crystal	symmetry	method	result
chromic anhydride (CrO3)	Ama2	DFT-PBE	mean atomic volume 18.6 Å^3/atom
RbPt2RhS6	P-31m	DFT-HSE06	calculated electronic band gap 2.49 eV